crystal  space group  case  functional  remark  result
W4CoCuAl10  P4/mmm  Mo substituting for W (next to 8 Al and 4 Co), 25% Mo  PBEsol+SOC  -  DOS near EF (about ±0.4 eV) 0.383 states/eV per atom; cell spin magnetic moment 1.579 μB; largest on-site spin moment 1.277 μB; largest absolute orbital contribution to an atom's magnetic moment 0.051 μB
Cr2Rh5  -  (001) slab, film thickness ca. 10 Å, Miller–Bravais indices {11-23} in the hexagonal parent, Ir substitution at the outermost Rh positions  PBEsol  -  calculated band gap 0.0 eV
Y3Rh2  R-3  -  OFR2  -  DOS near EF (about ±0.4 eV) 0.710 states/eV per atom
Mg2PdNi  P4/mmm  tin dopant on a magnesium site, 1/16 substitution  r²SCAN  -  length of lattice vector a 4.240 Å; cell parameter along the c axis 3.307 Å; average distance from the impurity site to the 12 nearest atoms 2.795 Å; lattice volume change on a per-atom basis 0.786 %
SrYCr2O8  I-4m2  neutral chromium vacancy (site 1 of 2), 36-atom supercell, referenced to the pure elements  HSE06  doubtful: it includes the strain energy of another functional's geometry  ΔEf 12.1 eV
LiHTe (110) surface  Pmc2_1  3.7 Å slab  r2SCAN+D4  -  calculated minimum vertical band gap 3.709 eV
strontium trisulfide (100) surface  P-42_1m  10.0 Å slab  LDA  -  electron affinity 4.1 eV
SrB2PtO6  R-3  germanium dopant on a boron site, 12.5% Ge-doped  HSE06  -  cell spin magnetic moment 1 μB; largest on-site spin moment 0.645 μB